Simulation summary

* trigonal MoZrS2Te2 (P3m1, trigonal): rev-vdW-DF2 atomic volume 24 Å3/atom
* t-VLaO4: vdW-DF2 formation energy per atom -3.4 eV per atom
* tetragonal SrPt2GeAl (I-4m2, tetragonal): LAK density of states within about 0.2 eV of the Fermi energy 0.438 states/eV per atom
* orthorhombic ordered GaP0.25As0.75 (Amm2, orthorhombic): DFT (LDA) atomic volume 22 Å3/atom
* monoclinic Cd2PCl2 (C2/m, monoclinic): DFT-PBEsol (remark: without LO-TO splitting) highest optical phonon frequency at Γ 460 cm⁻¹
* tetragonal MnSi4 (I4/mmm, tetragonal): HSE12 density of states within about 0.4 eV of the Fermi energy 0.199 states/eV per atom, spin polarization around the Fermi energy -10.18 %, largest local magnetic moment (spin contribution) 2.348 Bohr magnetons
* tetragonal SnCuLiMgS4 (I-4, tetragonal), +2% biaxial strain in the (001) plane: hybrid DFT (HSE06) min. optical phonon freq. at Γ (imag. as negative) 84.44 cm⁻¹
* trigonal Sc6O (P-31m, trigonal): hybrid DFT (HSE06) (remark: without LO-TO splitting) highest optical phonon frequency at Γ 340 cm⁻¹
* Cs3Rb2LiSb2 (R-3m): DFT (r2SCAN) formation energy per atom -0.6 eV per atom
* monoclinic YGaK2O4 (P2/m, monoclinic): HISS+SOC Debye temperature derived from elastic moduli 465.1 K
* tetragonal Ag2SbAlS4 (I-4, tetragonal): DFT-PBEsol atomic volume 23 Å3/atom
* Na2Cu2SSe (Amm2): r²SCAN+D3(BJ)-ATM computed Eg 1.1 eV
* hexagonal Cu3CaB (P-6m2, hexagonal): MACE-MPA-0 (machine-learned potential) bulk modulus B0 71 GPa
* PbSn5Se6 (C2/m), +1.2% shear strain between [001] and [010]: DFT (r2SCAN) energy relative to the unstrained structure 0.396 meV/atom, tangential stress 0.386 GPa
* ScTiO (P4/nmm): r²SCAN+rVV10 density of states within about 0.2 eV of the Fermi energy 0.703 states/eV per atom
* monoclinic In2S3 (C2/m, monoclinic): DD-RSH-CAM computed Eg 2.1 eV; vs expt.: In2S3 (I41/amd): band gap = 2.1 eV